Al2GaIn2P3Sb2 [No. 5] was studied in N12-SX (remark: doubtful: it includes the strain energy of another functional's geometry), where its ΔE_mix vs. Imm2 In3Al2P3Sb2 and Imm2 Ga3Al2P3Sb2 equals 0.702 meV per atom.